DFT results

[rVV10] MnPdO4 in C2/m, sheet, 2 layers (remark: not the ground state): electron effective mass = 1.36 m₀
[HLE16] Cd4MgHgZn2Te8 in Imm2: electron effective mass = 0.14 m₀
[vdW-DF3-opt1] TiSi2C3 in P3m1: electron effective mass = 0.84 m₀
[N12] KIBr2 in R-3m: electron effective mass = 0.72 m₀
[PBEsol+D3] LiCuAl2Se4 in I-42m: electron effective mass = 0.18 m₀
[r2SCAN+SOC] Sc2Ga3AlN6 in C2/m: electron effective mass = 0.60 m₀
[MGGAC] Mo2SSe2Te in C2/m: electron effective mass = 0.74 m₀
[LAK] ordered MgTe0.25S0.75 in Cm: electron effective mass = 0.30 m₀
[BLYP] ordered CdS0.75Te0.25 in Cm: electron effective mass = 0.10 m₀
[r2SCAN] Cs6K4AgAuBi4 in C2/m: electron effective mass = 0.17 m₀
[HSEsol] K4Li2AlGaP4 in I222: electron effective mass = 0.67 m₀
[PBEsol] RbGaF3 in P-1: electron effective mass = 0.99 m₀
[HSE06] Ag3AuAl4S2Te6 in P1: electron effective mass = 0.16 m₀
[rVV10] SbBO3 in P-1, atomically thin sheet, 4-layer-thick film: electron effective mass = 1.42 m₀
[PBEsol+D3(BJ)] ordered Cd0.8Zn0.2S in I-4: electron effective mass = 0.13 m₀
[HSEsol+SOC] Ba2SrS3 in Immm (remark: doubtful): electron effective mass = 0.42 m₀
[HSE06] GaB4As4Sb in I-4: electron effective mass = 0.29 m₀
[HSE06] MgZnGa4Se6Te2 in C2: electron effective mass = 0.18 m₀
[PBEsol] InAl4P4As in R3m: electron effective mass = 0.33 m₀
[PBEsol+D3(BJ)] In2Ga2TeSe2S in Pm: electron effective mass = 0.14 m₀
[WC] SrScCuTe3 in Cmcm (remark: doubtful: the gap is so narrow that the bands may be inverted): electron effective mass = 0.57 m₀
[r2SCAN] CaAg2GeS2Se2 in C2: electron effective mass = 0.25 m₀
[PBEsol] AgBO2 in C2/c: electron effective mass = 0.71 m₀
[LDA] CdBr2 in R-3m, atomically thin sheet, 3-layer-thick film: electron effective mass = 0.26 m₀